First-principles data

r2SCAN + T-matrix and Boltzmann transport run on 3C-SiC (No. 216), chlorine-on-carbon substitution, charge +1, no free-carrier scattering, 1e20 defects/cm³ (remark: this method missed its lab check on dopants that give free carriers; may not be converged in the phonon mesh) finished: LTC at 300 K with the defect modelled solely by its mass difference ΔM = 368 W m-1 K-1